NbCrMn₄ intermetallic [F4̄3m] was studied in r²SCAN, where its Mn–Mn nearest-neighbor distance equals 2.44 Å, its first-neighbor distance r(Cr–Mn) equals 2.89 Å and its first-neighbor distance r(Nb–Mn) equals 2.89 Å.
Ba₃Ge₂Si₂ [C2/m] was studied in r²SCAN, where its first-neighbor distance r(Ge–Si) equals 2.36 Å, its first-neighbor distance r(Ba–Si) equals 3.39 Å and its first-neighbor distance r(Ba–Ge) equals 3.46 Å.
Within r2SCAN+rVV10, Tl₃Ce₃ScS₈ (thallium cerium scandium sulfide) [R3̄m] is found to have a first-neighbor distance r(Sc–S) of 2.64 Å, a first-neighbor distance r(Ce–S) of 2.80 Å and a first-neighbor distance r(Tl–S) of 3.19 Å.
Within r2SCAN+rVV10, tin(II) telluride [Cmcm] is found to have a first-neighbor distance r(Sn–Te) of 2.91 Å.
Within r2SCAN+rVV10, La₂YSe₃ (lanthanum yttrium selenide) [P3̄m1] is found to have a first-neighbor distance r(Y–Se) of 2.89 Å and a first-neighbor distance r(La–Se) of 3.01 Å.
Ba₃Sc₂ZrO₉ (barium scandium zirconium oxide) [P3̄m1] was studied in r²SCAN, where its first-neighbor distance r(Sc–O) equals 2.09 Å, its first-neighbor distance r(Zr–O) equals 2.09 Å and its first-neighbor distance r(Ba–O) equals 2.95 Å.
Rb2Li2PuSe4 [C2/m] was studied in r2SCAN+rVV10, where its first-neighbor distance r(Li–Se) equals 2.52 Å, its first-neighbor distance r(Pu–Se) equals 2.83 Å and its first-neighbor distance r(Rb–Se) equals 3.48 Å.
Within r²SCAN, La₆RhIr₂N (lanthanum rhodium iridium nitride) [R3] is found to have a first-neighbor distance r(La–N) of 2.58 Å, a first-neighbor distance r(La–Ir) of 2.88 Å and a first-neighbor distance r(La–Rh) of 2.88 Å.
Within r2SCAN+rVV10, KSmIn2Br6 [R3] is found to have a first-neighbor distance r(Sm–Br) of 2.83 Å, a first-neighbor distance r(K–Br) of 3.15 Å and a first-neighbor distance r(In–Br) of 3.21 Å.
CdUMoO6 [P42nm] was studied in r2SCAN+U, where its first-neighbor distance r(Mo–O) equals 1.99 Å, its first-neighbor distance r(U–O) equals 2.06 Å and its first-neighbor distance r(Cd–O) equals 2.22 Å.
Within r²SCAN, K₃Pr₂HoO₆ (potassium praseodymium holmium oxide) [C2/m] is found to have a first-neighbor distance r(Ho–O) of 2.31 Å, a first-neighbor distance r(Pr–O) of 2.43 Å and a first-neighbor distance r(K–O) of 2.77 Å.
Within r2SCAN+rVV10, ScUTe3 [Cmcm] is found to have a first-neighbor distance r(Sc–Te) of 2.83 Å and a first-neighbor distance r(U–Te) of 3.14 Å.
Within r²SCAN, YCu₂GaSi (yttrium copper gallium silicide) [I4mm] is found to have a first-neighbor distance r(Cu–Si) of 2.35 Å, a first-neighbor distance r(Ga–Si) of 2.42 Å and a first-neighbor distance r(Y–Si) of 3.09 Å.
Within r²SCAN, NiPtAs₄ (nickel platinum arsenide) [P2₁/c] is found to have a first-neighbor distance r(Ni–As) of 2.39 Å and a first-neighbor distance r(Pt–As) of 2.49 Å.
Within r2SCAN+rVV10, CsKInCl₃ (cesium potassium indium chloride) [C2/m] is found to have a first-neighbor distance r(In–Cl) of 2.74 Å, a first-neighbor distance r(K–Cl) of 3.02 Å and a first-neighbor distance r(Cs–Cl) of 3.36 Å.
Ag₅CrBr₈ (silver chromium bromide) [Cmmm] was studied in r2SCAN+U+rVV10, where its first-neighbor distance r(Cr–Br) equals 2.54 Å and its first-neighbor distance r(Ag–Br) equals 2.79 Å.